First-principles data

At the HISS+SOC level, a (100)-oriented surface of Fr₂I₄Sn (I4/mmm, No. 139) (9.2 Å film) (remark: doubtful: it includes the strain energy of another functional's geometry) shows a specific surface energy of 0.10 J/m2. According to r2SCAN, a Se substitutional on Cl in Cl₆CsSnY (P312, No. 149) (5.56% Se) has a ⟨d⟩ from the doped site to its 2 NNs of 2.680 Å. At the r2SCAN level, CoSiV (P6₃mc, No. 186) shows a density of states within about 0.2 eV of the Fermi energy of 0.272 states/eV per atom. According to PBEsol, Ba₂MnO₆U (Fm-3m, No. 225) has a maximum local spin moment of 3.731 μ_B.